First-principles data

We ran r2SCAN meta-GGA on orthorhombic Al₂Ir (space group #63) and found that its C_abs/V of a small sphere in water (400–700 nm) is 13 μm²/μm³ and its C_abs/V of a small sphere in water (700–1350 nm) is 5.5 μm²/μm³.